DFT results

formula	symmetry	system	method	result
4H-silicon carbide	P6₃mc, No. 186	Si_C–V_C center, 4H polytype, charge -1, spin 1/2, on the quasi-cubic site of C and the quasi-cubic site of C, about C1 symmetry, nucleus: C with 4 Si at 1.86 to 1.92 Å, 4.77 Å from the atom with the most spin	DD-PBE0 on HSE06 geometries	carbon-13 contact hyperfine coupling 11.2 MHz; axial component b of the carbon-13 hyperfine tensor (A∥ = a + 2b) 3.06 MHz; net spin within the atom's Voronoi cell 0.026 electrons
C	Fd-3m	O on C's site next to a vacancy of C, charge -2, spin 1, about Cs symmetry, nucleus: C with 4 C at 1.53 to 1.55 Å, 2.43 Å from the atom with the most spin	DFT-HSE06	carbon-13 contact hyperfine coupling 14.9 MHz; axial component b of the carbon-13 hyperfine tensor (A∥ = a + 2b) 1.92 MHz; net spin within the atom's Voronoi cell 0.029 electrons; local s-channel spin population (PAW-sphere projection) 0.004 electrons; p-projected spin magnetization within the atom's PAW sphere 0.018 electrons